| formula | symmetry | case | theory | remark | result |
|---|---|---|---|---|---|
| Mg2Cd4ZnS7 | R3m | on the lattice of Mg2Cd4ZnSe7 | DFT-HSE06 | - | calculated minimum direct band gap 2.146 eV |
| AlB2-type B$_2$Mg | - | +3% axial strain along [11$\bar{2}$0] at fixed cross-section | PET-OMAD-S (machine-learned potential) | - | strain energy per atom 11.55 meV/atom; uniaxial stress (tension positive) 12.46 GPa |
| spinel MgIn2O4 | Fd-3m | - | DFT-r2SCAN | - | formation energy -2.1 eV atom⁻¹ |
| AlAsO4 | P2/c | - | DD-RSH-CAM+SOC | - | calculated energy band gap 6.5 eV |
| Ge$_3$SiTiW | Amm2, no. 38 | - | DFT-r2SCAN | - | ρ(300 K) 15 uOhm cm |
| SrCaCu2Ga2 | P-3m1 | - | WC | - | calculated energy band gap 0.0 eV |
| Rh2CuTi3 | Cmmm | - | DFT-HSE06 | - | calculated energy band gap 0.0 eV |
| MnCu$_8$ intermetallic | I4/mmm, no. 139 | - | DFT-PBEsol | not the ground state | K$_0$ 158 GPa |